DFT results

Formula & Space group & Theory & Elastic modulus C$_{33}$ [GPa] & Elastic modulus C$_{44}$ [GPa] & Hill-averaged Poisson ratio & Longitudinal sound velocity v$_l$ (polycrystalline) [km/s] & v$_t$ (polycrystal) [km/s] & θ$_D$ from elastic constants [K] \\
\hline
tetragonal Sc$_4$Bi$_2$PSe & P4/mmm & DFT-PBEsol & 180.5 & 30.06 & 0.260 & 4.600 & 2.618 & 306.1 \\